Calculated properties

- AuCuSb in Pmm2, #25, neutral interstitial Sb (Sb_{i}), 24-atom cell, chemical potentials of the pure elements: GGA-PBE (remark: doubtful: it includes the strain energy of another functional's geometry) defect formation energy 3.86 eV
- ZrMoTeO8 in P3m1, sheet, 2 layers: GGA-PBE mean electron mass 2.26 electron masses
- sudburyite (PdSb): GGA-PBEsol calculated band gap 0.00 eV [experiment: band gap 0 eV (B8_1, a metal, no gap)]
- Mg8O7N in Fmmm, #69, two solute atoms near each other: SevenNet-l3i5 (machine-learned potential) interaction energy of the pair (negative for attraction) 0.231 eV
- HfNbZrTiO8 in Pm, #6: GGA-PBEsol density 6.836 g/cm³, mean distance to the nearest neighbour 2.023 Å, lattice constant a 5.312 Å, lattice constant b 3.357 Å, lattice constant c 7.613 Å, β of the conventional cell 105.5 °
- SnSi5C6 in Cm, #8: GFN1-xTB (tight binding) calculated widest gap near the Fermi level 1.728 eV, calculated gap between filled and empty levels 1.728 eV
- GaAlNP in Pmm2, #25, Si replacing Ga (Si_{Ga}), 1 out of 8: r²SCAN density of states within about 0.4 eV of the Fermi level 0.057 states/eV per atom
- CdIn2S4 in Ama2, #40: rev-vdW-DF2 calculated widest gap near the Fermi level 0.802 eV, calculated gap between filled and empty levels 0.802 eV [experiment: CdIn2S4 (spinel, Fd-3m): band gap 2.3 eV]
- Pb3SnO4 in Pmm2, #25, atomically thin sheet, 2-layer-thick film: rev-vdW-DF2 (remark: doubtful) ionization potential 4.91 eV
- SnSiGe2 in R3m, #160: LAK (remark: doubtful: it includes the strain energy of another functional's geometry) energy of formation 0.12 eV per atom
- Bi2SSeTe in R3m, #160: MACE-MPA-0 (machine-learned potential) (remark: doubtful: it includes the strain energy of another functional's geometry) energy of formation -0.34 eV per atom
- Ta2NbN3 in Ima2, (010) surface, 4.5 Å film: GGA-PBE work function 4.43 eV